First-principles data

According to r2SCAN+rVV10, the reaction O-H* + Sn(NMe2)4 → O-Sn(NMe2)3* + HNMe2 (first ligand exchange) on hydroxylated rutile SnO2(110), with 4.7 terminal OH and 4.7 bridging OH per nm² (1.29 nm² cell) (remark: not checked against measurements; charge probably enters the slab's conduction band, so it's sensitive to the k-mesh and method; sensitive to the slab's thickness) has a reaction energy (from the separated reactants to the separated products, at the best site found) of -1.32 eV.
At the optB88-vdW//r2SCAN+rVV10 level, the reaction O-H* + Ru(tmm)(CO)3 → O-Ru(CO)3(tmm·H)* (Ru(tmm)(CO)3 = tricarbonyl(trimethylenemethane)ruthenium) at a full inhibitor layer of benzotriazole (bound by benzotriazole + OH* → C6H4N3* + H2O; 2.1 per nm²), less one molecule per cell, on amorphous SiO2 with 4.1 OH/nm² (1.45 nm² supercell) (remark: not checked against measurements; one patch of a glass that a learned potential made; the reference layer relaxed to a lower form; the slab has a lower form) shows a reaction energy (from the separated reactants to the adsorbed products) of -0.93 eV.
According to r2SCAN+rVV10//rev-vdW-DF2, CNH(ads) → CN(ads) + H(ads) on the Mo(321) surface (remark: not checked against measurements) has a reaction energy (each species adsorbed separately) of -0.95 eV.
According to rev-vdW-DF2, Al–Cl bond scission in Al(Me-amd)Cl2* yielding Al(Me-amd)Cl* + Cl* on the Al/Co termination of CoAl(110) (Me-amd: N,N'-dimethylacetamidinate) (remark: this method puts whole depositions too far uphill) has a reaction energy (each species adsorbed separately) of -0.18 eV.
At the rev-vdW-DF2 level, CH2N(ads) → CH2(ads) + N(ads) on the Rh(111) surface (remark: not checked against measurements) shows a reaction energy (each species adsorbed separately) of 0.00 eV.
According to rev-vdW-DF2//r2SCAN+rVV10, the reaction MoCl5 → MoCl4* + Cl* on Ru(0001) surface covered by disordered RuO2 with 3.8 OH/nm² (Ru native-oxide model) (1.57 nm² supercell) (remark: not checked against measurements; its electronic state is in doubt; one patch of a glass that a learned potential made; other bonds change too) has a reaction energy (from the separated reactants to the adsorbed products) of -2.17 eV.
According to rev-vdW-DF2, the reaction cyclo[CH2CH2CH2CH2CH2CH2CH2CH]* → cyclo[CH2CH2CH2CH2CH2CH2CHCH]* + H* on Si-terminated IrSi(011) (axes b < a < c) (remark: not checked against measurements) has a reaction energy (each species adsorbed separately) of 0.28 eV.
At the RPBE//r2SCAN+rVV10 level, the etch step (*Si)2SiF2 → the surface without it + SiF2(g) (SiF2 leaving; once the site has reacted with 1 HF) on Si(111), with one H on each top Si atom (1.15 nm² cell) (remark: r2SCAN+rVV10 missed its lab check on desorption) shows a reaction energy (to the separated products) of 2.04 eV.
According to r2SCAN+rVV10, the reaction Cl* + H* → HCl(g) (recombinative desorption) at neighbouring atoms of two dimers in one row (Si-Cl and Si-H) on otherwise clean Si(001)-2×1 with one P atom occupying the closest equivalent top site that is not bonded to the site (2.36 nm² surface cell) (remark: not checked against measurements) has a reaction energy (to the separated products) of 2.86 eV.
According to optB88-vdW//rev-vdW-DF2, the reaction cyclo[C(CH2CH3)(SiCl)CHCHCHCH]* → cyclo[C(CH2CH3)(Si)CHCHCHCH]* + Cl* on Ru/Si-terminated CsCl-type RuSi(110) (remark: not checked against measurements) has a reaction energy (each species adsorbed separately) of 0.74 eV.
At the optB88-vdW//rev-vdW-DF2 level, the reaction SiICH3* → SiCH3* + I* on Si-terminated tetragonal MoSi2(112) (remark: not checked against measurements; the surface itself rearranges) shows a reaction energy (each species adsorbed separately) of -0.23 eV.
At the HSE06-D3(BJ)//r2SCAN+rVV10 level, the ligand transfer F* + Hhfac → hfac* + HF, which hands hfac to a top Al atom (originally bonded to 5 F) on AlF3 in amorphous form (1.39 nm² surface cell) (remark: not checked against measurements; one site of one small amorphous model; the product has a lower form) shows a reaction energy (from the separated reactants to the separated products) of 0.49 eV and a desorption energy of the gaseous product of 0.44 eV.
At the optB88-vdW//rev-vdW-DF2 level, the elementary step CH2CHCH2* → CH2CH* + CH2* on CoSi(100) with mixed Co/Si termination (remark: not checked against measurements) shows a reaction energy (each species adsorbed separately) of 0.40 eV.
According to RPBE//rev-vdW-DF2, the CH2CO + O → CHCO + OH reaction with all species adsorbed on Ir(111) (remark: not checked against measurements) has a reaction energy (each species adsorbed separately) of -0.15 eV.
At the r2SCAN+rVV10 level, the reaction Ru(EtCp)2 → C14H17Ru* + H* (by C-H scission, on the surface's metal atoms; Ru(EtCp)2 = bis(ethylcyclopentadienyl)ruthenium) at a full inhibitor layer of ethanol (bound by EtOH → C2H5O* + ½ H2; 6.7 per nm²) on clean TiN(100) (1.78 nm² supercell) (remark: not checked against measurements; other bonds change too) shows a reaction energy (from the separated reactants to the adsorbed products) of 1.69 eV.
According to HSE06-D3(BJ)//r2SCAN+rVV10, the reaction CH3* + H* → CH4(g) (recombinative desorption) at the two atoms of one dimer (Ga-CH3 and P-H) on otherwise clean GaP(001)-2×4 with mixed dimers (2.36 nm² cell) (remark: not checked against measurements; the surface rearranged as it relaxed) has a reaction energy (to the separated products) of 0.20 eV, a reaction energy (to the adsorbed products, before desorption) of 0.05 eV and a desorption energy of the gaseous product of 0.15 eV.
At the HSE06-D3(BJ)//r2SCAN+rVV10 with a ωB97M-V cluster correction level, the etch step (*N)2(*NH)Zr(NH2) + HF(g) → (*N)2(*NH)ZrF + NH3(g) (HF replacing NH2; Zr in place of the reacting Si atom; the site also has a dative bond to *NH) on β-Si3N4(0001) with 6.0 NH2 and 6.0 NH per nm² (1.50 nm² cell) (remark: not checked against measurements) shows a reaction energy (from the separated reactants to the separated products) of -1.38 eV, a reaction energy (from the separated reactants to the adsorbed products, before desorption) of -1.82 eV and a desorption energy of the gaseous product of 0.44 eV.
According to optB88-vdW//rev-vdW-DF2, H loss from adsorbed Mo(NH2)(PF3)3 to give Mo(NH)(PF3)3* and H* on β-Mo2N(001) with Mo/N termination (remark: this method puts whole depositions too far uphill) has a reaction energy (each species adsorbed separately) of 0.39 eV.
At the rev-vdW-DF2//r2SCAN+rVV10 level, the reaction SiMe3(NEt2) → SiMe3* + NEt2* (SiMe3(NEt2) = (diethylamino)trimethylsilane) on bare Cu(111) (0.88 nm² cell) (remark: not checked against measurements) shows a reaction energy (from the separated reactants to the adsorbed products, with the surface annealed) of -0.19 eV.
At the rev-vdW-DF2 level, the loss of one H atom from adsorbed CH3CH(CH2)CH2 to the Al/Ir-terminated IrAl(110) surface, leaving CH3C(CH2)CH2* and H* (remark: not checked against measurements) shows a reaction energy (each species adsorbed separately) of -0.59 eV.
At the ωB97M-V//r2SCAN+rVV10 with a CCSD(T) cluster correction level, the reaction H* + H* → H2(g) (recombinative desorption) at the two atoms of one dimer (Si-H and Ge-H) on H-covered Si(001)-2×1 (2.36 nm² cell) (remark: not checked against measurements; other bonds change too; the surface rearranged as it relaxed) shows a reaction energy (to the separated products) of 1.92 eV, a reaction energy (to the adsorbed products, before desorption) of 1.86 eV and a desorption energy of the gaseous product of 0.06 eV.
At the r2SCAN+rVV10//rev-vdW-DF2 level, the reaction cyclo[CH(SiI)CHCHCHCH]* → cyclo[CH(Si)CHCHCHCH]* + I* on Si-terminated Mo3Si(110) (remark: not checked against measurements) shows a reaction energy (each species adsorbed separately) of 0.10 eV.
At the rev-vdW-DF2 level, the reaction SiBrI* → SiBr* + I* on Si/Ti-terminated C54-TiSi2(131) (axes a < b < c) (remark: not checked against measurements; a bond is so stretched that an adsorbate may be little more than its pieces) shows a reaction energy (each species adsorbed separately) of 0.34 eV.
According to RPBE//rev-vdW-DF2, the reaction Rh(CH3C(O)CC(CH3)O)(acac)2* → Rh(acac)2* + CH3C(O)CC(CH3)O* on Al/Rh-terminated RhAl(110) (acac: acetylacetonate) (remark: this method puts whole depositions too far uphill; the surface itself rearranges; close to its periodic image, so may depend on the cell's size) has a reaction energy (each species adsorbed separately) of -0.32 eV.